Simulation summary

compound  space group  functional  number of electrons in occupied 2p states per F atom  band center ε_2p − E_VBM of occupied F states [eV]
Cs5OCl2F  Cmc21  r2SCAN+rVV10  5.8  -4.09